Simulation summary

According to dielectric-dependent PBE0, Ge with an amorphous Be0.6Hf0.4O1.4 overlayer (remark: a learned potential made the glass; this method failed its lab check) has a calculated insulator bandgap Eg of 6.952 eV. At the dielectric-dependent PBE0 level, Ge with an amorphous Hf0.9Si0.1O2 overlayer (remark: a learned potential made the glass; this method failed its lab check) shows a calculated insulator bandgap Eg of 6.480 eV. According to dielectric-dependent PBE0, WS2 monolayer with an amorphous Ti0.6Y0.4O1.8 overlayer (remark: a learned potential made the glass; this method failed its lab check) has a calculated insulator bandgap Eg of 5.087 eV. According to dielectric-dependent PBE0, amorphous Ge2Sc2O7 on 4H-SiC (remark: a learned potential made the glass) has a calculated insulator bandgap Eg of 5.991 eV. At the dielectric-dependent PBE0 level, amorphous Tm0.9La0.1O1.5 on Ga2AsSb (remark: a learned potential made the glass; this method failed its lab check; 4f levels left out) shows a calculated insulator bandgap Eg of 5.623 eV. According to dielectric-dependent PBE0, amorphous Nb0.8Y0.2O2.3 on monolayer WSe2 (remark: a learned potential made the glass; this method failed its lab check) has a calculated insulator bandgap Eg of 5.303 eV. At the dielectric-dependent PBE0 level, SiGe3 with an amorphous ZrO2 overlayer (remark: a learned potential made the glass; this method failed its lab check) shows a calculated insulator bandgap Eg of 5.448 eV. According to dielectric-dependent PBE0, WS2 monolayer with an amorphous Sc0.9Sn0.1O1.55 overlayer (remark: a learned potential made the glass; this method failed its lab check) has a calculated insulator bandgap Eg of 5.416 eV. According to dielectric-dependent PBE0, 4H-SiC with an amorphous La0.9Tm0.1O1.5 overlayer (remark: a learned potential made the glass; 4f levels left out) has a calculated insulator bandgap Eg of 5.082 eV. According to dielectric-dependent PBE0, WS2 monolayer with an amorphous LuPrO3 overlayer (remark: a learned potential made the glass; this method failed its lab check; 4f levels left out) has a calculated insulator bandgap Eg of 5.300 eV. According to dielectric-dependent PBE0, GaAs with an amorphous ScO1.09N0.27 overlayer (remark: a learned potential made the glass; this method failed its lab check) has a calculated insulator bandgap Eg of 4.259 eV. At the dielectric-dependent PBE0 level, amorphous Ti0.6Sr0.4O1.6 on Si (remark: a learned potential made the glass; this method failed its lab check) shows a calculated insulator bandgap Eg of 5.617 eV. At the dielectric-dependent PBE0 level, 4H-SiC with an amorphous Mg0.5Si0.5O1.29N0.14 overlayer (remark: a learned potential made the glass) shows a calculated insulator bandgap Eg of 6.702 eV. At the dielectric-dependent PBE0 level, AlGaAs2 with an amorphous Nb0.7La0.3O2.2 overlayer (remark: a learned potential made the glass; this method failed its lab check) shows a calculated insulator bandgap Eg of 5.403 eV. According to dielectric-dependent PBE0, GaN with an amorphous Ti0.6Er0.4O1.8 overlayer (remark: a learned potential made the glass; 4f levels left out) has a calculated insulator bandgap Eg of 5.119 eV. At the dielectric-dependent PBE0 level, Ge with an amorphous Ti0.7Ga0.3O1.85 overlayer (remark: a learned potential made the glass; this method failed its lab check) shows a calculated insulator bandgap Eg of 5.020 eV. At the dielectric-dependent PBE0 level, MoS2 monolayer with an amorphous Mg0.8Si0.2O0.73N0.31 overlayer (remark: a learned potential made the glass; this method failed its lab check) shows a calculated insulator bandgap Eg of 4.531 eV. At the dielectric-dependent PBE0 level, 4H-SiC with an amorphous Ta0.7Ca0.3O2.05 overlayer (remark: a learned potential made the glass) shows a calculated insulator bandgap Eg of 6.021 eV. At the dielectric-dependent PBE0 level, amorphous Hf0.8Si0.2O2 on SiGe (remark: a learned potential made the glass; this method failed its lab check) shows a calculated insulator bandgap Eg of 6.599 eV. According to dielectric-dependent PBE0, GaSb with an amorphous HfO1.71N0.19 overlayer (remark: a learned potential made the glass; this method failed its lab check) has a calculated insulator bandgap Eg of 5.296 eV. According to dielectric-dependent PBE0, SiGe3 with an amorphous TaO2.14N0.24 overlayer (remark: a learned potential made the glass; this method failed its lab check) has a calculated insulator bandgap Eg of 4.783 eV. At the dielectric-dependent PBE0 level, Ga2AsP with an amorphous Ca0.7Si0.3O1.3 overlayer (remark: a learned potential made the glass; this method failed its lab check) shows a calculated insulator bandgap Eg of 6.338 eV. According to dielectric-dependent PBE0, GaN with an amorphous ScTaO4 overlayer (remark: a learned potential made the glass) has a calculated insulator bandgap Eg of 5.745 eV. According to dielectric-dependent PBE0, 4H-SiC with an amorphous Hf0.5Si0.5O1.45N0.36 overlayer (remark: a learned potential made the glass) has a calculated insulator bandgap Eg of 5.797 eV. At the dielectric-dependent PBE0 level, InGaAs2 with an amorphous AlPO4 overlayer (remark: a learned potential made the glass; this method failed its lab check) shows a calculated insulator bandgap Eg of 9.065 eV. According to dielectric-dependent PBE0, GaN with an amorphous Ti0.6Tb0.4O1.8 overlayer (remark: a learned potential made the glass; 4f levels left out) has a calculated insulator bandgap Eg of 5.146 eV. According to dielectric-dependent PBE0, InSb with an amorphous Ta2O5 overlayer (remark: a learned potential made the glass; this method failed its lab check) has a calculated insulator bandgap Eg of 5.679 eV. At the dielectric-dependent PBE0 level, GaN with an amorphous Hf0.8Si0.2O2 overlayer (remark: a learned potential made the glass) shows a calculated insulator bandgap Eg of 6.596 eV. At the dielectric-dependent PBE0 level, 4H-SiC with an amorphous Ta0.6Al0.4O1.8N0.2 overlayer (remark: a learned potential made the glass) shows a calculated insulator bandgap Eg of 5.456 eV. According to dielectric-dependent PBE0, GaN with an amorphous Er0.6La0.4O1.5 overlayer (remark: a learned potential made the glass; 4f levels left out) has a calculated insulator bandgap Eg of 5.447 eV. According to dielectric-dependent PBE0, amorphous Ta2O5 on GaSb (remark: a learned potential made the glass; this method failed its lab check) has a calculated insulator bandgap Eg of 5.679 eV. According to dielectric-dependent PBE0, GaN with an amorphous Zn0.7Al0.3O1.15 overlayer (remark: a learned potential made the glass) has a calculated insulator bandgap Eg of 4.452 eV.